Computed values

Task: estimate the HSE06 result for In2GaBi3 in No. 119 (constrained to the In2GaSb3 lattice).
Answer: density of states within about 0.2 eV of the Fermi level 0.019 states/eV per atom